{"compound": "In4AsPSb2", "space_group": "No. 82", "system": "uniaxial strain ε = +1% along [001]", "method": "r2SCAN", "calculated smallest direct gap [eV]": 0.226}
{"compound": "SrSnWO6", "space_group": "No. 149", "method": "PBEsol", "calculated smallest direct gap [eV]": 2.700}
{"compound": "wolframite-type scandium tantalate", "space_group": "No. 13", "system": "uniaxial ε_[100] = +2%, ε⊥ = 0", "method": "TASK", "calculated smallest direct gap [eV]": 5.094}
{"compound": "Au4SnSiS6", "space_group": "No. 8", "method": "HISS", "remark": "doubtful: it relaxed to a cell whose proportions differ from the given one's by over 8%", "calculated smallest direct gap [eV]": 2.812, "harmonic average of the effective mass of holes over crystal directions [mₑ]": 0.798}
{"compound": "Na2Ta2SeS3", "space_group": "No. 156", "method": "PBEsol", "calculated smallest direct gap [eV]": 1.313}
{"compound": "GaB2As3", "space_group": "No. 119", "method": "HSE06", "calculated smallest direct gap [eV]": 1.215}
{"compound": "wurtzite ZnS", "space_group": "P63mc", "system": "+2.4% uniaxial strain along [11-20]", "method": "M06-SX", "calculated smallest direct gap [eV]": 3.486, "experimental value": "unstrained ZnS (2H, P63mc): band gap = 3.91 eV (2 K, gap at Gamma)"}
{"compound": "In2Al2PSb3", "space_group": "No. 115", "method": "GW (G₀W₀@r2SCAN)", "calculated smallest direct gap [eV]": 1.127}